Within HSE06, a complex of Ga-site Zn and Ga-site Zn in hexagonal GaN (charge -1, spin 1/2, about Cs symmetry, nucleus: Ga with 4 N at 1.93 to 1.96 Å, 4.91 Å from the atom with the most spin, mean of 2 alike) (remark: the isotropic part lacks core polarization) is found to have a ⁶⁹Ga principal hyperfine coupling constant (smallest in magnitude) of -6.40 MHz, a gallium-69 hyperfine parameter along the principal axis of second-strongest coupling of -14.3 MHz and a largest-magnitude principal value of the ⁶⁹Ga hyperfine tensor of -15.1 MHz. Within HSE06, Ga-site Be in beta-Ga2O3 (space group C2/m) (charge 0, spin 1/2, on the Ga site with 4 O at a mean 1.84 Å, about Cs symmetry, nucleus: Ga with 4 O at 1.82 to 1.86 Å, 3.24 Å from the atom with the most spin) (remark: the isotropic part lacks core polarization) is found to have a ⁶⁹Ga principal hyperfine coupling constant (smallest in magnitude) of -1.26 MHz, a gallium-69 hyperfine parameter along the principal axis of second-strongest coupling of -2.58 MHz and a largest-magnitude principal value of the ⁶⁹Ga hyperfine tensor of -2.83 MHz.